Formula & Theory & Remark & log₁₀ of the upper-bound high-pressure-limit rate coefficient in s⁻¹ at 200 °C & log₁₀ of the upper-bound high-pressure-limit rate coefficient in s⁻¹ at 300 °C & log₁₀ of the upper-bound high-pressure-limit rate coefficient in s⁻¹ at 400 °C \\
\hline
gas-phase reaction [InH2(SMe)]2 → 2 InH2(SMe) & a collision-limit estimate on PBE0-D3(BJ) & not checked against measurements & 1.5 & 4.6 & 6.7 \\